| crystal | space group | case | method | remark | log₁₀ ceq (dissolved Br atoms per host atom, T = 100 °C) | log₁₀ ceq (dissolved Br atoms per host atom, T = 400 °C) | log₁₀ ceq (dissolved Br atoms per host atom, T = 800 °C) |
|---|---|---|---|---|---|---|---|
| W | No. 223 | Br trapped at a vacancy, most stable of the inequivalent W sites, vacancies equilibrated, in HBr/H2 at 1 bar each, assuming no compound precipitates | r2SCAN | not checked against measurements | -81.7 | -47.4 | -31.3 |
| tantalum nitride (TaN) | No. 187 | bromine interstitial, host N forced off its site and replaced there by Br, exposed to 1 bar Br2 gas, compound formation suppressed | r²SCAN+rVV10 on rescaled r²SCAN geometries | not checked against measurements; the small cell strains the interstitial, raising its energy | -163.4 | -92.8 | -60.0 |